CaSn2 (11-20) (R-3m), 11.1 Å thick film by hybrid DFT (HSE06) => work function 3.94 eV
Cu8Se (I4/mmm), (100) surface, 11.7 Å film by DFT (r2SCAN) (remark: doubtful: the cells may differ in a second way, such as a distortion that only some of them made, so their differences needn't come from the stated change) => work function 4.94 eV
Ni8ZnSi2 (001) (Immm), 5.3 Å thick film by DFT (LDA) => work function 5.12 eV
SmCu2In (110) (Fm-3m), 4.7 Å thick film by BEEF-vdW (remark: not the ground state) => work function 2.87 eV
TiVAl2 (100) (I4/mmm), 5.8 Å thick film by DFT-PBEsol => work function 4.28 eV
Sc2Ir3Ga (10-10) (P-3m1), 7.6 Å thick film by hybrid DFT (HSE06) => work function 3.94 eV
Fe5Al4Si (110) (P4/mmm), 8.0 Å thick film by vdW-DF2 => work function 4.86 eV
PtPd4Bi (010) (C2/m), 8.5 Å thick film by MS0 => work function 4.68 eV
Au3Sn2 (010) (Fdd2), 7.0 Å thick film by DFT (LDA) => work function 4.60 eV
Nb5Ru3 (110) (P4/mmm), 4.5 Å thick film by DFT (r2SCAN) => work function 4.25 eV
ZrPtSi2 (Cmcm), (001) surface, 5.9 Å film by hybrid DFT (HSE06) => work function 4.24 eV
YAuCuSi2 (100) (I-4m2), 8.1 Å thick film by hybrid DFT (HSE06) => work function 4.05 eV
LaScNi2Ga2 (10-10) (P-3m1), 3.7 Å thick film by r2SCAN+rVV10 => work function 4.43 eV
Rh2NiAl (Fm-3m), (110) surface, 10.4 Å film by DFT (r2SCAN) => work function 4.77 eV
Y3RuIn3Ge2 (10-10) (P-62m), 12.5 Å thick film by MS0 => work function 3.15 eV
MoNi2Si2 (100) (P4/mbm), 10.1 Å thick film by DFT (LDA) => work function 5.41 eV